DFT results

interstitial hydrogen near the interface between Al2O3 and Si(001), 0.8 Å into the amorphous Al2O3 from interface 2, the lower (001) face of Si against Al2O3, bonded to 1 O at charge +1, bonded to 1 Si at charge -1, Fermi level at the VBM of Si, against H2 molecules by HISS (remark: one site in one model; not checked against measurements) -> E^f (q = +1) -0.09 eV